Simulation summary

Formula & Case & Theory & Remark & Reverse activation barrier from the separately adsorbed products [eV] \\
\hline
the reaction SiO* → O* + Si* on Mo(110) precovered with 16.9 Si per nm² & 1.12 nm² cell & r²SCAN+rVV10//rev-vdW-DF2 & the same calculation in rev-vdW-DF2 missed its lab check on clean surfaces' barriers; the surface itself rearranges; the layer rearranges into a higher form than its reference, and a lower one may exist; the barrier may be too high, as the path starts above the reactants' lowest state & 0.83 \\
the reaction Ru(cyclo[CH2CHCHCHCHCH])* → Ru* + cyclo[CH2CHCHCHCHCH]* on Ru(0001) precovered with 9.8 O per nm² & 1.02 nm² cell & r²SCAN+rVV10//rev-vdW-DF2 & the same calculation in rev-vdW-DF2 missed its lab check on clean surfaces' barriers; the layer rearranges into a higher form than its reference, and a lower one may exist; an adsorbed state may be short-lived; the barrier may be too high, as the path starts above the reactants' lowest state; DFT didn't follow the whole path & 2.03 \\